Calculated properties

At the r2SCAN level, InGa2Al3P6 (P-4m2) (at 1.5 GPa) (remark: without LO-TO splitting) shows a highest optical phonon frequency at Γ of 476 cm-1.
At the PET-OMat-S (machine-learned potential) level, MgTlBi (F-43m) shows an enthalpy of formation of -0.09 eV atom⁻¹.
According to ωB97X, Al3BP3As (Pmm2) has a calculated direct band gap of 6.125 eV.
At the LDA level, SnGe (P-3m1) shows a calculated band-gap energy of 0.00 eV.